Simulation summary

formula & space group & case & method & remark & result \\
\hline
Li2PbO3 & C2/c & (010) surface, 4.6 Å film & HSEsol & - & calculated minimum direct band gap 2.799 eV \\
KIrSe2 & R-3m & (11-20) surface, 5.8 Å film & DFT (r2SCAN) & - & mean nearest-neighbour distance 2.654 Å; film thickness measured between the outermost atomic centers 5.052 Å; shortest interatomic distance d$_{min}$ 2.414 Å \\
ordered In$_{0.5}$Ga$_{0.5}$Te & - & Pb at the In position (PbIn) in a sheet, substituted fraction x = 1/9 & r2SCAN+rVV10 & doubtful & CBM depth below vacuum 4.40 eV \\
CoNb$_{2}$ & - & thin (101)-oriented layer, around 10 angstroms thick, outermost cobalt swapped out for manganese & DFT-LDA & - & mean density of states in a window of roughly ±0.2 eV centred on E$_{F}$ 1.292 states/eV per atom \\